Calculated properties

When the reaction MoH2(EtCp)2* → MoH(EtCp)2* + H* on Mo(110) is calculated with r2SCAN+rVV10//rev-vdW-DF2 (remark: the same calculation in rev-vdW-DF2 missed its lab check; it probably has a faster way to split), the energy barrier for the surface reaction from the adsorbed initial state is 0.18 eV and the transition-state energy referenced to the vapor-phase reactant is -5.05 eV.

We ran rev-vdW-DF2 on the reaction NH3* → NH2* + H* on Ru(0001) precovered with 1.3 PhEt per nm² (1.59 nm² cell, PhEt: ethylbenzene) (remark: this method missed its lab check on clean surfaces' barriers) and found that its energy barrier for the surface reaction from the adsorbed initial state is 1.34 eV, its reverse activation energy relative to the separately adsorbed products is 1.51 eV and its transition-state energy referenced to the vapor-phase reactant is 0.35 eV.

We ran r2SCAN+rVV10//rev-vdW-DF2 on CH3CH* → CH2CH* + H* on Rh(111) (remark: the same calculation in rev-vdW-DF2 missed its lab check; the slab's lower magnetic state isn't used) and found that its energy barrier for the surface reaction from the adsorbed initial state is 0.55 eV.

We ran r2SCAN+rVV10//rev-vdW-DF2 on surface decomposition of CH3CH2C* to CH3CHC* + H* on the Si termination of TiSi2(111) in the C54 phase (remark: the same calculation in rev-vdW-DF2 missed its lab check) and found that its energy barrier for the surface reaction from the adsorbed initial state is 0.63 eV.

When CF4* → CF3* + F* on Ir(211) is calculated with r2SCAN+rVV10//rev-vdW-DF2 (remark: the same calculation in rev-vdW-DF2 missed its lab check; the barrier may be too low, as DFT didn't follow the whole path), the energy barrier for the surface reaction from the adsorbed initial state is 1.62 eV and the transition-state energy referenced to the vapor-phase reactant is 1.34 eV.

We ran rev-vdW-DF2 on *SiClF3 → *SiClF2 + *F on t-MoSi2(112) (tetragonal phase, Si-terminated) (remark: this method missed its lab check; only an estimate, as no saddle converged) and found that its energy barrier for the surface reaction from the adsorbed initial state is 0.75 eV and its transition-state energy referenced to the vapor-phase reactant is 0.47 eV.